| formula | case | theory | remark | free-surface segregation energy of a substitutional solute in iridium, segregated to the Ir fracture surface (negative if bound) [eV] |
|---|---|---|---|---|
| W at the Ir/TiN coincidence phase boundary with (111) planes facing each other and N-terminated TiN | area per solute 1.02 nm², supercell with 16:13 surface cells, rotation angle 13.9°, in-plane strains in TiN of 0.8% and 0.8% | r²SCAN | not checked against measurements; an idealized interface, with no sites tried inside the TiN | -0.70 |